Computed values

Task: estimate the WC result for 3C-silicon carbide ([001] axis strained uniaxially by +1.2%).
Answer: hole eff. mass (directional harmonic avg.) 0.513 m₀, strain energy E_s 1.345 meV atom⁻¹ and uniaxial normal stress (compression negative) 3.908 GPa
Measurements on unstrained SiC (3C, F-43m) find a hole mass of 0.45 m_e.

Q: What does HSE03 give for NaBiHf₂O₆ [Fm3̄m]?
A: The theoretical lowest direct bandgap is 1.955 eV.

Task: estimate the LDA result for PZT 50/50 (Pb₂ZrTiO₆) [P4mm].
Answer: V/N 13 Å³ per atom

Task: estimate the GGA-PBEsol result for L12 Pd₃Fe [Pm3̄m].
Answer: frequency of the lowest Γ-point optical mode (negative values denote imaginary frequencies) 135.4 cm⁻¹

Task: estimate the GGA-PBE result for Zr₃MoSi₄ [Pm].
Answer: average DOS within approximately ±0.2 eV of the Fermi level 0.570 states/eV per atom

Task: estimate the GGA-PBE result for ordered K₀.₇₅Na₀.₂₅Pb₂ [P3m1].
Answer: average DOS within approximately ±0.4 eV of the Fermi level 0.428 states/eV per atom

Task: estimate the revPBE result for PdCo₃Ge₂Si₂ [Pm].
Answer: average DOS within approximately ±0.2 eV of the Fermi level 0.481 states/eV per atom

Task: estimate the revTPSS result for a sheet of W3MoS7Te (remark: doubtful).
Answer: hole eff. mass (directional harmonic avg.) 2.853 m₀

Q: What does r²SCAN give for YSc₂Ga₂N₅ [Imm2] ([001] axis strained uniaxially by -0.8%)?
A: The V/N is 11 Å³ per atom.

Task: estimate the SevenNet-0 (machine-learned potential) result for TaMnZnAl9 [P-6m2].
Answer: formation energy per atom -0.1 eV/atom

Q: What does GGA-PBE give for In₂Ga₂AlSb₅ [R3m] (biaxial ε_∥ = -0.75%, (0001) plane)?
A: The V/N is 32 Å³ per atom.

Task: estimate the GGA-PBEsol result for Fe2SSe [P-6m2] (at 2 GPa).
Answer: volumetric strain -1.075 %

Q: What does GGA-PBE give for Pb₇S₄Se₃ [R3̄m] (R3̄m atomic arrangement with 43% mixed pairs)?
A: The density ρ is 7.619 g/cm3, the nearest-neighbor distance averaged over all atoms is 3.029 Å, the unit-cell edge length a is 4.307 Å and the lattice constant c is 73.88 Å.

Q: What does PET-OMat-S (machine-learned potential) give for Mn₆In₂CN [P4/mmm]?
A: The formation energy per atom is -0.1 eV/atom.

Task: estimate the GGA-PBE result for ordered PdTe₀.₅Se₁.₅ [P2₁] (biaxial ε_∥ = +0.8%, (010) plane).
Answer: average DOS within approximately ±0.4 eV of the Fermi level 0.551 states/eV per atom

Task: estimate the LDA result for VTiSi₂ [Pmmm] (at the lattice parameters of ZrTiSi₂).
Answer: theoretical energy gap 0.0 eV